Computed values

When Bi substituting for Sn in MoSnS4 in P-6m2 (1 in 4) is calculated with r²SCAN+D3(BJ), the ΔE_sub is 1.59 eV.
We ran MACE-MPA-0 (machine-learned potential) on monoclinic Cs2Mg2Cl3I3 in Pm, No. 6 and found that its maximum phonon frequency at Γ (simulation cell) is 325.4 cm-1.
We ran PBE on the neutral nickel vacancy (V_Ni) in rhombohedral Ru2RhNiAl4 in R-3m, No. 166 (32-atom cell) and found that its density of states within about 0.4 eV of the Fermi energy is 0.275 states/eV per atom.
We ran HSE06 on GeSb2Te4 in R3m and found that its calculated E_g is 0.42 eV.
We ran PBE+D3(BJ) on a 2D sheet of orthorhombic Sb2Se3 (diantimony triselenide) in Pnma, No. 62 (1 layer) and found that its ⟨d_NN⟩ is 2.719 Å, its thickness between the outermost atoms is 6.299 Å, its lattice parameter along the a axis is 3.992 Å and its lattice parameter b is 9.645 Å.
We ran PBE on cubic Te3Se5 in Pm-3m, No. 221 (remark: doubtful: it includes the strain energy of another functional's geometry) and found that its enthalpy of mixing ΔH_mix with respect to pure Pm-3m tellurium and Pm-3m selenium is -6.491 meV per atom.
We ran PBEsol on the (100) surface of Sc3InN4 in I4/mmm (4.5 Å film) and found that its surface energy γ is 1.13 J m-2.
We ran PBEsol on the hexagonal Ni3Ge2 (11-20) surface in P-6m2, No. 187 (3.9 Å film) and found that its density of states within about 0.2 eV of the Fermi energy is 0.885 states/eV per atom.